Simulation summary

| Formula | Symmetry | Functional | Volume-specific absorption cross-section σ_abs/V of a small sphere in H₂O (400–700 nm) [μm²/μm³] | Volume-specific absorption cross-section σ_abs/V of a small sphere in H₂O (700–1350 nm) [μm²/μm³] |
|---|---|---|---|---|
| LaIrSn3 | Pmn21 | r²SCAN | 12 | 4.9 |
| Ba₂Au₅Ga₃ | P4̄m2, #115 | r²SCAN | 25 | 4.5 |
| La8P3Te4Se | R-3m | r2SCAN+rVV10 | 8.4 | 20 |
| Mg₃Rh₂Cu₃ | Pmmm, #47 | r²SCAN | 20 | 4.7 |